Within r²SCAN+U, the (201) surface of Fe2WO6 (P42/mnm) is found to have a surface energy of 1.02 J/m².
The (011) surface of NiPtO3 (P2_1/c, #14) was studied in r²SCAN (remark: may be polar), where its surface energy equals 1.61 J/m².
Within GGA-PBEsol, the (011) surface of CaMnAlF7 (P2/m) (remark: may be polar) is found to have a surface energy of 0.59 J/m².
The (10-14) surface of ordered Sn0.5Ge0.5Te (R3m, #160) was studied in r²SCAN, where its surface energy equals 0.27 J/m².
Within r²SCAN+rVV10, the (20-1) surface of Cs2CdGeTe4 (C2, #5) is found to have a surface energy of 0.14 J/m².
The (10-11) surface of tin monoxide (P31c, #159) was studied in r²SCAN+rVV10, where its surface energy equals 0.49 J/m².
Within r²SCAN, the (100) surface of Zn3SiAs2Se2 (P-4m2) (remark: may be polar) is found to have a surface energy of 0.60 J/m².
Within r²SCAN, the (10-1) surface of Pb4Sn2NbAsO13 (C2) (remark: perhaps lowered by a distortion) is found to have a surface energy of 0.89 J/m².
The (10-14) surface of SrNi2As (R-3m) (no spin) was studied in GGA-PBEsol, where its surface energy equals 1.02 J/m².
Within GGA-PBEsol, the (312) surface of Ta6InSb (Pm-3) is found to have a surface energy of 2.25 J/m².
Within r²SCAN, the (20-21) surface of SiBCP (P3m1) (remark: may be polar) is found to have a surface energy of 2.33 J/m².
Within r²SCAN, the (01-12) surface of Ti7MnFe16Si8 (R3m, #160) is found to have a surface energy of 2.47 J/m².
Within r²SCAN, the (110) surface of Rb2LiAlF6 (Fm-3m, #225) is found to have a surface energy of 0.46 J/m².
Within r²SCAN, the (201) surface of ScAl7P8 (P-4m2, #115) (remark: may be polar) is found to have a surface energy of 1.10 J/m².
Within r²SCAN, the (10-11) surface of Rb3LuGe2O7 (P6_3/mmc, #194) (remark: may be polar) is found to have a surface energy of 0.98 J/m².
Within r²SCAN, the (110) surface of tristrontium uranate (P2_1/c, #14) is found to have a surface energy of 1.00 J/m².